Simulation summary

* film of AlN(10-10) on SrSi6N8(100): r²SCAN+rVV10 work of interfacial separation 3.37 J/m², minimum distance across the interface d_min 1.77 Å, interface dipole potential step ΔV -1.89 eV
* GaSr on amorphous SiO2: DFT (r2SCAN) (remark: a learned potential made the glass) effective gate work function φm,eff 2.86 eV, work function of the separated electrode 2.52 eV, unrelaxed Wad 2.08 J/m²